Computed values

- BiCl6Cs2Rb (Fm-3m): r2SCAN+rVV10 ΔEf -1.91 eV/atom
- CaMg2N2 (P-3m1): DFT-r2SCAN ΔEf -0.98 eV/atom
- CdCuPS4 (P-42c): DFT-r2SCAN ΔEf -0.47 eV/atom
- PSn3Zr5 (P63/mcm): DFT (LDA) ΔEf -0.95 eV/atom
- ThMn12-type Be12Ti: DFT-PBE ΔEf -0.14 eV/atom
- Cr2F12K3Mg2 (C2/c): r2SCAN+U ΔEf -3.29 eV/atom
- YO(OH) (Pmn21): r2SCAN+rVV10 ΔEf -2.87 eV/atom
- LuNbO6Pb2 (R3): DFT-HSE06 ΔEf -2.33 eV/atom
- CMnTh (P42/mmc): DFT-r2SCAN ΔEf -0.32 eV/atom
- O3PbZr (Pnma): DFT-r2SCAN ΔEf -2.63 eV/atom
- BaO6PbTc2 (Fm-3m): DFT-r2SCAN ΔEf -1.95 eV/atom
- ZrMnCoNi (F-43m): DFT-r2SCAN ΔEf -0.31 eV/atom
- LuMg3 (C2/m), non-spin-polarized: DFT-r2SCAN ΔEf -0.02 eV/atom
- RbCr4O8 (I4/m): DFT-r2SCAN ΔEf -2.26 eV/atom
- Al2CdSe4 (R-3m): HSEsol ΔEf -0.85 eV/atom
- antifluorite Rb2Se (Fm-3m): r2SCANh ΔEf -1.28 eV/atom